hexagonal MgNi2In (space group P63/mmc) / DFT-PBEsol / energy of formation: -0.17 eV per atom
(100) tetragonal Nb7Mo surface (space group I4/mmm), 11.5 Å film / hybrid DFT (HSE06) / work function: 4.65 eV
InSnBr3 (space group R3c) / DFT-PBEsol / lattice constant a: 7.963 Å / lattice constant c: 19.71 Å / density: 4.355 g/cm³ / mean distance to the nearest neighbour: 2.938 Å / shortest distance between two atoms: 2.864 Å
tetragonal In2BP3 (space group I-4m2) / DFT-PBEsol / volume: 20.0 Å³ per atom
IrCo4Pt (space group P-3m1) / DFT (r2SCAN) / lowest optical phonon at the zone centre (negative if imaginary): 50.30 cm⁻¹
tetragonal Mg14InBi (space group P4/mmm), neutral In(Mg) (site 3 of 5), 32-atom cell, from the pure elements / DFT (r2SCAN) / defect formation energy: 0.03 eV
triclinic Pd2Au8Al (space group P-1), neutral v(Au) (site 1 of 4), 33-atom cell / DFT (r2SCAN) / density of states within about 0.4 eV of the Fermi level: 0.347 states/eV per atom
monoclinic Y3RhPd2In2Sn (space group Cm) / DFT-PBEsol / density of states within about 0.4 eV of the Fermi level: 0.640 states/eV per atom
Ti4AlN3 MAX phase, Mn(Ti) (3-fold site), 12.5% Mn / DFT-PBEsol (remark: doubtful: the moment doesn't fit the electron count, so bands are partly filled on this k-mesh) / net spin moment of the cell: 0.745 μB / largest spin moment on one atom: 0.725 μB
SrAl2O4 (space group Ama2), N substituting for O (site 1 of 3), 3.12% N / AM05 / net spin moment of the cell: 1 μB / largest spin moment on one atom: 0.669 μB
cubic Cs2UBr6 (space group Fm-3m) / AM05+U+SOC / largest spin moment on one atom: 1.491 μB / largest orbital moment on one atom, in size: 3.741 μB
orthorhombic BeGeN2 (space group Pna21) / optB86b-vdW (remark: doubtful: it includes the strain energy of another functional's geometry) / energy of formation: -0.74 eV per atom
tetragonal MnFe6Ni7 (space group P4/mmm) / SevenNet-l3i5 (machine-learned potential) / elastic constant C44: 122.1 GPa / Poisson's ratio (Hill average): 0.361
orthorhombic PdNiPtSi2 (space group Pmc21) / DFT (r2SCAN) / density: 10.44 g/cm³ / mean distance to the nearest neighbour: 2.403 Å / lattice constant a: 2.894 Å / lattice constant b: 6.839 Å / lattice constant c: 6.689 Å / mean distance from Ni to its 13 nearest neighbours: 2.651 Å
monoclinic Sr3Zn2Sn4 (space group C2/m) / DFT (r2SCAN) / volume: 28.4 Å³ per atom
orthorhombic TaNbCoSi2 (space group Imm2) / PET-OMat-S (machine-learned potential) / elastic Debye temperature: 510.1 K
(100) tetragonal Y4SiSe3 surface (space group I4/mmm), 8.6 Å film / hybrid DFT (HSE06) (remark: doubtful) / density of states within about 0.2 eV of the Fermi level: 0.271 states/eV per atom
AgTlGeF6 (space group P312), O substituting for F, 16.7% O / HSE12 / theoretical gap between filled and empty levels: 2.729 eV / net spin moment of the cell: 1 μB / largest spin moment on one atom: 0.408 μB
CuGa2PSeS (space group C2221) / hybrid DFT (HSE06) / shear modulus (Hill average): 39.76 GPa / Young's modulus (Hill average): 101.7 GPa / energy of mixing from CuGa2PSe2 and CuGa2PS2 in the I-4m2 structure: 0.035 meV/atom / Poisson's ratio (Hill average): 0.279 / longitudinal speed of sound in a polycrystal: 5.271 km/s / transverse speed of sound in a polycrystal: 2.920 km/s
CeCu2Si2, slab cut parallel to the (100) plane, about 8 Å thick / DFT-PBEsol / density of states within about 0.2 eV of the Fermi level: 2.216 states/eV per atom
half-Heusler ZrIrAs (space group F-43m), Fe substituting for Ir, 1 in 8 / DFT (r2SCAN) / theoretical gap between filled and empty levels: 0.000 eV
triclinic ordered MgPb3Te2.5S0.5Se (space group P1) / hybrid DFT (HSE06) (remark: doubtful: it includes the strain energy of another functional's geometry) / energy of mixing from MgPb3S3Se and MgPb3Te3Se in the Cm structure: 7.447 meV/atom
Na2YScSe4 (space group P2/m), neutral Y vacancy, 32-atom cell, from the pure elements / DFT (LDA) (remark: doubtful: it includes the strain energy of another functional's geometry) / defect formation energy: 8.48 eV
YbMn2Ge2 (space group I4/mmm), (100) surface, 3.9 Å film / DFT-PBEsol / net moment: 1.25 μB per atom